Computed values

According to rev-vdW-DF2, niobium at the silicon position (NbSi) in orthorhombic platinum silicide [Pnma, orthorhombic] (substituted fraction x = 1/16) (remark: doubtful: it includes the strain energy of another functional's geometry) has a ΔE_sub of 1.51 eV.
At the PET-MAD-S 1.6 (machine-learned potential) level, sulfur at the antimony position (SSb) (site 5 of 5) in In7P2Sb5 [P1, triclinic] (substituted fraction x = 1/10) shows a ΔE_sub of -0.50 eV.
According to HSE06, selenium at the sulfur position (SeS) (next to 1 Ca and 3 Mo) in CaMo6S8 [R-3, rhombohedral] (substituted fraction x = 1/16) (remark: doubtful: it includes the strain energy of another functional's geometry) has a ΔE_sub of 0.55 eV.
According to r2SCAN+SOC, potassium at the barium position (KBa) in BaMgAu2Al2 [P-3m1, trigonal] (substituted fraction x = 1/9) has a ΔE_sub of 1.31 eV.
According to SevenNet-l3i5 (machine-learned potential), Mg substituting for Ge in Hf3Ge2 [P4/mbm] (1 in 12) has a ΔE_sub of 2.30 eV.
At the MACE-MPA-0 (machine-learned potential) level, phosphorus at the oxygen position (PO) (site 5 of 5) in antiferroelectric lead zirconate (substituted fraction x = 1/24) shows a ΔE_sub of 5.24 eV.
At the r2SCAN level, iron at the cadmium position (FeCd) in chalcopyrite cadmium tin arsenide [I-42d, tetragonal] (substituted fraction x = 1/8) shows a ΔE_sub of 1.00 eV.
At the PBEsol level, lead at the bismuth position (PbBi) in a sheet of Bi2Sb2S3Te3 (substituted fraction x = 1/4) (remark: doubtful) shows a ΔE_sub of 0.20 eV.
According to LDA, nitrogen at the carbon position (NC) (site 4 of 6) in Sn3Si5C6Ge2 [P1, triclinic] (substituted fraction x = 1/12) (remark: doubtful: it includes the strain energy of another functional's geometry) has a ΔE_sub of -1.19 eV.
At the r2SCAN level, zinc at the indium position (ZnIn) (12-fold site) in CaPt2In7 [Fmmm, orthorhombic] (substituted fraction x = 1/21) shows a ΔE_sub of 0.51 eV.
According to r2SCAN+D3(BJ)-ATM, copper at the zinc position (CuZn) (site 1 of 3) in Mg2Zn3Se2Te3 [Cm, monoclinic] (substituted fraction x = 1/9) has a ΔE_sub of 1.30 eV.
At the PBEsol level, mercury at the indium position (HgIn) (site 1 of 3) in Sr2In3 [C2/m, monoclinic] (substituted fraction x = 1/18) shows a ΔE_sub of 0.06 eV.
At the BEEF-vdW level, tellurium at the sulfur position (TeS) (next to 4 Cd) in CdHgSSe [P3m1, trigonal] (substituted fraction x = 1/9) (remark: doubtful: it includes the strain energy of another functional's geometry) shows a ΔE_sub of 0.54 eV.
At the MACE-MPA-0 (machine-learned potential) level, platinum at the cobalt position (Pt_{Co}) in L12 VCo3 (substituted fraction x = 1/24) shows a ΔE_sub of -0.28 eV.
According to vdW-DF2, boron at the nitrogen position (BN) (next to 2 Nb and 4 Ti) in Ti3Nb2C2N3 [I4/mmm, tetragonal] (substituted fraction x = 1/15) (remark: doubtful: it includes the strain energy of another functional's geometry) has a ΔE_sub of 1.42 eV.
At the PBEsol level, hafnium at the vanadium position (Hf_{V}) in CsCl-type VRu (substituted fraction x = 1/16) shows a ΔE_sub of -0.47 eV.
According to r2SCAN+rVV10, gold at the silicon position (AuSi) (site 2 of 2) in two-layer pseudowollastonite (calcium metasilicate) (substituted fraction x = 1/6) (remark: doubtful: it includes the strain energy of another functional's geometry) has a ΔE_sub of 11.92 eV.
According to PET-MAD-S 1.6 (machine-learned potential), copper at the hafnium position (CuHf) in Hf2S (dihafnium sulfide) [P63/mmc, hexagonal] (substituted fraction x = 1/16) has a ΔE_sub of 1.77 eV.
At the LDA level, zinc at the copper position (ZnCu) (site 1 of 3) in Cu5In [Cmmm, orthorhombic] (substituted fraction x = 1/30) shows a ΔE_sub of 0.02 eV.
At the r2SCAN level, tin at the antimony position (SnSb) (site 2 of 2) in Sc4AsSb3 [Cmmm, orthorhombic] (substituted fraction x = 1/12) shows a ΔE_sub of 1.33 eV.
At the r2SCAN level, antimony at the ruthenium position (SbRu) in RuAl2 [I4/mmm, tetragonal] (substituted fraction x = 1/9) (remark: doubtful) shows a ΔE_sub of 5.89 eV.
According to r2SCAN, rhodium at the zinc position (RhZn) in ilmenite zinc metastannate (substituted fraction x = 1/8) (remark: doubtful: a missing or small moment may come from starting with too little spin, or none) has a ΔE_sub of 3.45 eV.
At the r2SCAN level, Re substituting for Si (site 4 of 5) in 15R-SiC [R3m] (1 in 35) shows a ΔE_sub of 5.00 eV.
According to SCAN, nickel at the germanium position (NiGe) (site 1 of 2) in Y8Ge5Te [I-4, tetragonal] (substituted fraction x = 1/10) (remark: doubtful: it includes the strain energy of another functional's geometry) has a ΔE_sub of 1.67 eV.